Calculated properties

* Zr3BBi [Cmcm]: r²SCAN mean atomic volume 20.3 Å³/atom
* orthorhombic Cl4 Cs1 Pd1 Rb1 [Pmmm]: r2SCAN+rVV10 nearest-neighbour Pd–Cl distance 2.32 angstrom, nearest-neighbour Rb–Cl distance 3.34 angstrom, nearest-neighbour Cs–Cl distance 3.48 angstrom
* monoclinic Cs2 Cu2 Np1 Te4 [C2/m]: r2SCAN+rVV10 m*_DOS (electrons) 3.0 m_0, N_C (300 K) 1.3e+20 per cm³, CB1–CB2 separation within the CBM spin channel 0.05 eV, hole effective mass m_p* 1.0 m_0, density of states effective mass of holes 3.2 m_0, N_v at 300 K 1.4e+20 per cm³
* tetragonal In7 Pt2 Sc1 [I4/mmm]: r²SCAN enthalpy of formation -0.53 eV per atom
* tetragonal Ga1 Rh3 Si4 Y2 [P-4m2]: r²SCAN G-modulus 43.6 GPa, E 119 GPa, Poisson's ratio (μ) 0.37, mass density 6.65 g/cm^3, bulk modulus 148 GPa, universal elastic anisotropy index 0.50
* cubic Mn23 Yb6 [Fm-3m]: r²SCAN calculated bandgap energy 0.00 eV
* triclinic C9H14N4O [P-1]: HSE06 calculated minimum direct energy gap 5.06 eV, calculated E_g^SOC 5.04 eV
* IrGa [P213], 193Ir Mössbauer spectrum: r²SCAN Ir IS vs. Ir metal -1.22 mm/s
* Fr5CuSb2 [R-3m]: r2SCAN+rVV10 mean atomic volume 45.5 Å³/atom
* NbV3W [C2/m]: r²SCAN net spin moment μ_S from a spin-orbit calculation 0.33 μB per formula unit
* orthorhombic Ga2 Ir2 Ti1 [Pmmn]: r²SCAN λ at the reflectance dip 400 nm, dip reflectivity R_dip 49 %
* orthorhombic Fr1 La1 Se3 Zn1 [Cmcm]: r2SCAN+rVV10 main component V_zz of the EFG tensor at Zn -4.64 ×10²¹ V/m², η_Q(Zn) 0.10, absolute value of the nuclear quadrupole coupling constant of zinc 13.7 MHz, highest Zn NQR frequency 4.10 MHz